optB88-vdW//r2SCAN+rVV10 run on TiN(100) (clean surface), reaction Ru(tmm)(CO)3 → Ru(tmm)(CO)2* + CO* (Ru(tmm)(CO)3 = tricarbonyl(trimethylenemethane)ruthenium) at a full inhibitor layer of diethyl disulfide (bound by Et2S2 → 2 C2H5S*; 2.8 per nm²), less one molecule per cell,, 1.78 nm² cell (remark: not checked against measurements; other bonds change too) finished: reaction energy to the adsorbed products, relative to the separated reactants = 0.58 eV
optB88-vdW//r2SCAN+rVV10 run on bare Cu(111), reaction Rh(acac)3 → C15H20O6Rh* + H* (by C-H scission; Rh(acac)3 = tris(acetylacetonato)rhodium), 1.48 nm² cell (remark: not checked against measurements) finished: reaction energy to the adsorbed products, relative to the separated reactants = -0.52 eV
rev-vdW-DF2//r2SCAN+rVV10 run on amorphous SiO2 with 4.1 OH/nm², reaction O-H* + HfCl4 → O-HfCl3* + HCl at a full inhibitor layer of phenylphosphonic acid (bound by PhPO3H2 + OH* → PC6H6O3* + H2O; 3.4 per nm²), 1.45 nm² cell (remark: not checked against measurements; a surface atom is drawn up, over an unknown barrier; one patch of a glass that a learned potential made; the slab has a lower form) finished: ΔE_r for non-interacting reactants going to non-interacting products = -0.21 eV
HSE06-D3(BJ)//r2SCAN+rVV10 run on amorphous HfO2 with 6.7 OH/nm², reaction C5H9O2* + H2O → tBuCOOH + OH* at a full inhibitor layer of pivalic acid (bound by tBuCOOH + OH* → C5H9O2* + H2O; 3.3 per nm²), 1.19 nm² cell (remark: r2SCAN+rVV10 missed its lab check on layers' densities and losses; one patch of a glass that a learned potential made) finished: reaction energy to the adsorbed products, relative to the separated reactants = -0.06 eV, ΔE_r for non-interacting reactants going to non-interacting products = 0.83 eV, gaseous product desorption energy = 0.89 eV